Calculated properties

* TiO$_2$ in the rutile structure with Ti partially replaced by Mg and Ta (1 and 2, respectively, in 16 formula units), most stable configuration found, cell and ions fully relaxed, Cm symmetry, ideal rutile axes (a ≤ b): r²SCAN+rVV10 (remark: not checked against measurements; the rutile cell can't hold a distortion that may lower it; functionals disagree on how polar it is; undoped rutile TiO2 comes out much too soft; includes local shifts around the defects) mean polar displacement of Ti along a 0.009 Å, mean polar displacement of Ti along b 0.009 Å, mean polar displacement of Ti along c 0.014 Å
* Sc/Ta-substituted SrTiO$_3$ in the perovskite structure (1 Ti-site Sc and 1 Ti-site Ta per 4 f.u.), most stable configuration found, fully relaxed, P1 symmetry, pseudocubic a ≤ b ≤ c: PBEsol (remark: not checked against measurements; functionals disagree on how polar it is; omits the quantum motion that keeps real SrTiO3 non-polar; includes local shifts around the defects) mean polar displacement of Ti along a 0.075 Å, mean polar displacement of Ti along b 0.075 Å, mean polar displacement of Ti along c 0.007 Å
* perovskite-structured SrTiO$_3$ with 1 vacancy on the Sr sublattice and 1 on the O sublattice per 8 f.u., lowest arrangement found, stress-free, space group Amm2, pseudocubic axes a ≤ b ≤ c: LDA (remark: not checked against measurements; functionals disagree on whether it's polar; omits the quantum motion that keeps real SrTiO3 non-polar; includes local shifts around the defects) mean polar displacement of Ti along a 0.055 Å, mean polar displacement of Ti along b 0.055 Å, mean polar displacement of Ti along c 0.000 Å
* 4-formula-unit SrTiO$_3$ perovskite supercell with 1 Zr substituted for Ti, (001) film, +2% epitaxial strain, P1 structure, pseudocubic cell with a ≤ b: r²SCAN+rVV10 (remark: not checked against measurements; for one orientation of the dopants; omits the quantum motion that keeps real SrTiO3 non-polar; includes local shifts around the defects) mean polar displacement of Ti along a 0.114 Å, mean polar displacement of Ti along b 0.115 Å, mean polar displacement of Ti along c 0.048 Å
* 8-formula-unit SrTiO$_3$ perovskite supercell with 4 Zr substituted for Ti, one SQS realization, cell and ions fully relaxed at 0 GPa, Cc, axes a$_{pc}$ ≤ b$_{pc}$ ≤ c$_{pc}$: r²SCAN+rVV10 (remark: not checked against measurements; omits the quantum motion that keeps real SrTiO3 non-polar; includes local shifts around the defects) mean polar displacement of Ti along a 0.049 Å, mean polar displacement of Ti along b 0.079 Å, mean polar displacement of Ti along c 0.079 Å
* (In, F) co-doped rutile TiO$_2$ with 1 In replacing Ti and 1 F replacing O in 8 formula units, most stable configuration found, cell and ions fully relaxed, Cm symmetry, ideal rutile axes (a ≤ b): r²SCAN+rVV10 (remark: not checked against measurements; undoped rutile TiO2 comes out much too soft; includes local shifts around the defects) mean polar displacement of Ti along a 0.008 Å, mean polar displacement of Ti along b 0.008 Å, mean polar displacement of Ti along c 0.009 Å, ionic polarization from formal charges 2.8 μC/cm²
* rutile TiO2 with 2 Sc for Ti and 1 W for Ti in 8 formula units, lowest arrangement found, stress-free, space group Imm2, the ideal rutile cell's axes a ≤ b: r²SCAN+rVV10 (remark: not checked against measurements; undoped rutile TiO2 comes out much too soft; includes local shifts around the defects) mean polar displacement of Ti along a 0.014 Å, mean polar displacement of Ti along b 0.014 Å, mean polar displacement of Ti along c 0.000 Å
* perovskite SrTiO3 with 2 Y for Sr and 1 Sr vacancy in 8 formula units, lowest arrangement found, stress-free, space group Pmm2, pseudocubic axes a ≤ b ≤ c: LDA (remark: not checked against measurements; omits the quantum motion that keeps real SrTiO3 non-polar; includes local shifts around the defects) mean polar displacement of Ti along a 0.000 Å, mean polar displacement of Ti along b 0.000 Å, mean polar displacement of Ti along c 0.172 Å
* (Al, H) co-doped rutile TiO$_2$ (1 Ti-site Al and 1 interstitial H in 8 f.u.), most stable configuration considered, (110) epilayer with 0% biaxial strain, P1 symmetry, undistorted rutile axes ordered so that a ≤ b: LDA (remark: not checked against measurements; undoped rutile TiO2 comes out much too soft; includes local shifts around the defects) mean polar displacement of Ti along a 0.029 Å, mean polar displacement of Ti along b 0.008 Å, mean polar displacement of Ti along c 0.046 Å
* 4-formula-unit SrTiO$_3$ perovskite supercell with 3 Ba substituted for Sr, lowest arrangement found, (111) film at +2% biaxial strain, space group Pm, pseudocubic axes a ≤ b ≤ c: LDA (remark: not checked against measurements; for one orientation of the dopants; omits the quantum motion that keeps real SrTiO3 non-polar; includes local shifts around the defects) mean polar displacement of Ti along a 0.105 Å, mean polar displacement of Ti along b 0.098 Å, mean polar displacement of Ti along c 0.098 Å
* TiO$_2$ with a rutile-type crystal structure, (110) film clamped to the lattice of RuO2, space group Cmm2, the ideal rutile cell's axes a ≤ b: PBEsol (remark: not checked against measurements; undoped rutile TiO2 comes out much too soft) mean polar displacement of Ti along a 0.000 Å, mean polar displacement of Ti along b 0.000 Å, mean polar displacement of Ti along c 0.172 Å
* rutile TiO2 with 2 N for O and 1 O vacancy in 16 formula units, lowest arrangement found, stress-free, space group Cm, the ideal rutile cell's axes a ≤ b: r²SCAN+rVV10 (remark: not checked against measurements; undoped rutile TiO2 comes out much too soft; includes local shifts around the defects) mean polar displacement of Ti along a 0.029 Å, mean polar displacement of Ti along b 0.029 Å, mean polar displacement of Ti along c 0.022 Å
* TiO$_2$ with a rutile-type crystal structure, (100) film strained 50% of the way to the lattice of WO2, space group C2, the ideal rutile cell's axes: PBEsol (remark: not checked against measurements; undoped rutile TiO2 comes out much too soft) mean polar displacement of Ti along a 0.000 Å, mean polar displacement of Ti along b 0.000 Å, mean polar displacement of Ti along c 0.000 Å, ionic polarization from formal charges 0.1 μC/cm²
* 8-formula-unit SrTiO$_3$ perovskite supercell with 3 Zr substituted for Ti, one quasirandom arrangement, vanishing stress tensor, sp. gr. P1, pseudocubic directions labeled so that a ≤ b ≤ c: LDA (remark: not checked against measurements; omits the quantum motion that keeps real SrTiO3 non-polar; includes local shifts around the defects) mean polar displacement of Ti along a 0.068 Å, mean polar displacement of Ti along b 0.066 Å, mean polar displacement of Ti along c 0.041 Å
* (Be, F) co-doped rutile TiO$_2$ with 1 Be replacing Ti and 2 F replacing O in 16 formula units, lowest-energy config. found, stress = 0, SG P1, ideal rutile axes, a ≤ b: LDA (remark: not checked against measurements; the rutile cell is partly reconstructed; the rutile cell can't hold a distortion that may lower it; undoped rutile TiO2 comes out much too soft; includes local shifts around the defects) mean polar displacement of Ti along a 0.033 Å, mean polar displacement of Ti along b 0.004 Å, mean polar displacement of Ti along c 0.010 Å, ionic polarization from formal charges 12.3 μC/cm²
* 8-formula-unit SrTiO$_3$ perovskite supercell with 1 Ga substituted for Ti and 1 F for O, configuration: lowest-energy found, stress: none, space group: Pm, axes: pseudocubic (a ≤ b ≤ c): LDA (remark: not checked against measurements; omits the quantum motion that keeps real SrTiO3 non-polar; includes local shifts around the defects) mean polar displacement of Ti along a 0.006 Å, mean polar displacement of Ti along b 0.051 Å, mean polar displacement of Ti along c 0.000 Å
* 8-formula-unit SrTiO$_3$ perovskite supercell with 2 Y substituted for Sr and 2 Al for Ti, one quasirandom arrangement, vanishing stress tensor, sp. gr. P1, pseudocubic directions labeled so that a ≤ b ≤ c: PBEsol (remark: not checked against measurements; omits the quantum motion that keeps real SrTiO3 non-polar; includes local shifts around the defects) mean polar displacement of Ti along a 0.015 Å, mean polar displacement of Ti along b 0.035 Å, mean polar displacement of Ti along c 0.062 Å
* rutile TiO2, (110) film clamped to the lattice of SnO2, space group Ima2, the ideal rutile cell's axes a ≤ b: LDA (remark: not checked against measurements; undoped rutile TiO2 comes out much too soft) mean polar displacement of Ti along a 0.000 Å, mean polar displacement of Ti along b 0.000 Å, mean polar displacement of Ti along c 0.297 Å
* anatase polymorph of TiO$_2$ with 1 O-site vacancy and substitution of 2 Ti by La per 16 formula units, most stable configuration found, fully relaxed, Pm symmetry, ideal anatase axes, a ≤ b: LDA (remark: not checked against measurements; the anatase cell is partly reconstructed; an anion lies between two sites, so this means little; functionals give different space groups; includes local shifts around the defects) mean polar displacement of Ti along a 0.000 Å, mean polar displacement of Ti along b 0.014 Å, mean polar displacement of Ti along c 0.037 Å
* (Sc, H) co-doped rutile TiO$_2$ (1 Ti-site Sc and 1 interstitial H in 8 f.u.), lowest-energy config. found, stress = 0, SG P1, ideal rutile axes, a ≤ b: PBEsol (remark: not checked against measurements; undoped rutile TiO2 comes out much too soft; includes local shifts around the defects) mean polar displacement of Ti along a 0.061 Å, mean polar displacement of Ti along b 0.013 Å, mean polar displacement of Ti along c 0.002 Å, ionic polarization from formal charges 10.6 μC/cm²
* anatase TiO$_2$:W,N (1 W replacing Ti, 2 N replacing O, 8-formula-unit cell), lowest-energy configuration found, zero stress, space group Cm, ideal anatase axes with a ≤ b: PBEsol (remark: not checked against measurements; includes local shifts around the defects) mean polar displacement of Ti along a 0.000 Å, mean polar displacement of Ti along b 0.009 Å, mean polar displacement of Ti along c 0.004 Å, ionic polarization from formal charges 7.8 μC/cm²
* 8-formula-unit BaTiO$_3$ perovskite supercell with 2 Hf substituted for Ti, a single stress-free quasirandom cell with Cm symmetry, pseudocubic lattice constants a ≤ b ≤ c: LDA (remark: not checked against measurements; includes local shifts around the defects) mean polar displacement of Ti along a 0.061 Å, mean polar displacement of Ti along b 0.061 Å, mean polar displacement of Ti along c 0.151 Å
* RP-phase Sr$_3$Ti$_2$O$_7$, (001) film at +3% biaxial strain, space group Cmc21, the ideal Ruddlesden-Popper cell's axes a ≤ b: PBEsol (remark: not checked against measurements) mean polar displacement of Ti along a 0.121 Å, mean polar displacement of Ti along b 0.121 Å, mean polar displacement of Ti along c 0.000 Å
* anatase polymorph of TiO$_2$ with 1 O-site vacancy and substitution of 1 Ti by Ba per 16 formula units, most stable configuration found, fully relaxed, Pm symmetry, ideal anatase axes, a ≤ b: LDA (remark: not checked against measurements; the anatase cell is partly reconstructed; functionals disagree on whether it's polar; includes local shifts around the defects) mean polar displacement of Ti along a 0.000 Å, mean polar displacement of Ti along b 0.042 Å, mean polar displacement of Ti along c 0.041 Å